[HISS] Cl on S's site near the interface of amorphous HfO2 on monolayer MoS2, 1.3 Å into the monolayer MoS2 from interface 1 (remark: one site in one model; a metastable level in HSE06; includes a wider rearrangement of the stack; the same calculation in HSE06 missed its lab check): trap level Et(0/-1) measured from EV of the MoS2 monolayer = 2.12 eV
[HISS] S vacancy near the interface of an amorphous SiO2 layer on a MoS2 monolayer, 1.5 Å into the monolayer MoS2 from interface 1 (remark: one site in one model; one charge is only metastable; the same calculation in HSE06 missed its lab check): trap level Et(+1/0) measured from EV of the MoS2 monolayer = -0.05 eV